First-principles data

ZrFeSn2 (No. 55) by r²SCAN → total magnetic moment per atom 0.00 μB/atom
MgOs2O6 (No. 12) by r²SCAN → total magnetic moment per atom 0.00 μB/atom
Na3Co(CO3)2Cl (Fd-3) by r²SCAN+U → total magnetic moment per atom 0.00 μB/atom
CdSn2As2 (F222) by r²SCAN+rVV10 → total magnetic moment per atom 0.00 μB/atom
Mg2WSe5 (No. 2) by r²SCAN+rVV10 → total magnetic moment per atom 0.00 μB/atom
TiGaSn (No. 65) by r²SCAN → total magnetic moment per atom 0.00 μB/atom
Ba(O2)Cl (No. 115) by r²SCAN (remark: the magnetic order is undecided) → total magnetic moment per atom 0.25 μB/atom
Li2Fe3O5 (No. 52) by r²SCAN+U → total magnetic moment per atom 0.00 μB/atom
MoS3 (molybdenum trisulfide) (No. 5) by r²SCAN+rVV10 → total magnetic moment per atom 0.00 μB/atom
Cr2As (P4/nmm) by r²SCAN+rVV10 → total magnetic moment per atom 0.00 μB/atom
FeAl3O6 (No. 187) by r²SCAN+rVV10 → total magnetic moment per atom 0.00 μB/atom
ScGaSiO5 (No. 2) by r²SCAN → total magnetic moment per atom 0.00 μB/atom
Ru2IrO5 (No. 83) by r²SCAN → total magnetic moment per atom 0.07 μB/atom
BaTi4Cu2 (No. 63) by r²SCAN (remark: the magnetic order is undecided) → total magnetic moment per atom 0.12 μB/atom
MgNiFeSnSe4 (Pma2) by r²SCAN+rVV10 (remark: the magnetic order is undecided) → total magnetic moment per atom 0.06 μB/atom
Mg5Fe3H20 (No. 82) by PBEsol → total magnetic moment per atom 0.00 μB/atom